{"formula": "loss of one Al atom from Al(O2CH) to give O2CH in the gas phase", "xc": "r2SCAN-D4//ωB97X-D3(BJ)", "remark": "not checked against measurements", "dissociation energy at 0 K [eV]": 5.03}
{"formula": "unimolecular decomposition of BBr2(g) to BBr(g) and Br(g)", "xc": "r2SCAN-D4//ωB97X-D3(BJ)", "remark": "not checked against measurements", "dissociation energy at 0 K [eV]": 3.23}
{"formula": "gas-phase dissociation Rh(NMe2)2 → Rh(NMe2) + NMe2", "xc": "ωB97M-V//ωB97X-D3(BJ)", "remark": "not checked against measurements", "dissociation energy at 0 K [eV]": 2.50}
{"formula": "unimolecular decomposition of VH2(g) to VH(g) and H(g)", "xc": "PBE0-D3(BJ)//ωB97X-D3(BJ)", "remark": "not checked against measurements", "dissociation energy at 0 K [eV]": 2.32}
{"formula": "gas-phase dissociation Co(tBu-dad) → Co + tBu-dad", "case": "tBu-dad: 1,4-di-tert-butyl-1,4-diazabutadiene", "xc": "B2GP-PLYP-D3(BJ)//ωB97X-D3(BJ)", "remark": "not checked against measurements; a ground state's spin is unsure", "dissociation energy at 0 K [eV]": 2.08}
{"formula": "the gas-phase dissociation MgEt2 → MgEt + C2H5", "xc": "CCSD(T)//ωB97X-D3(BJ)", "remark": "not checked against measurements", "dissociation energy at 0 K [eV]": 2.40}
{"formula": "the gas-phase dissociation Ta(SH)2 → Ta(SH) + SH", "xc": "PBE0-D3(BJ)//ωB97X-D3(BJ)", "remark": "not checked against measurements; a ground state's spin is unsure", "dissociation energy at 0 K [eV]": 3.99}
{"formula": "unimolecular decomposition of CF3Cl(g) to CF2Cl(g) and F(g)", "xc": "PBE0-D3(BJ)//ωB97X-D3(BJ)", "remark": "not checked against measurements", "dissociation energy at 0 K [eV]": 5.09}
{"formula": "gas-phase dissociation BMe2(OH) → BMe2 + OH", "xc": "PBE0-D3(BJ)//ωB97X-D3(BJ)", "remark": "not checked against measurements", "dissociation energy at 0 K [eV]": 6.20}
{"formula": "gas-phase dissociation TiCp(OH)3 → Ti(OH)3 + Cp", "xc": "r2SCAN-D4//ωB97X-D3(BJ)", "remark": "not checked against measurements", "dissociation energy at 0 K [eV]": 3.06}
{"formula": "gas-phase dissociation BMe(NMe3) → BMe + NMe3", "xc": "r2SCAN-D4//ωB97X-D3(BJ)", "remark": "not checked against measurements", "dissociation energy at 0 K [eV]": 0.67}
{"formula": "gas-phase dissociation GaMe2I → GaMe2 + I", "xc": "B2GP-PLYP-D3(BJ)//ωB97X-D3(BJ)", "remark": "not checked against measurements", "dissociation energy at 0 K [eV]": 3.47}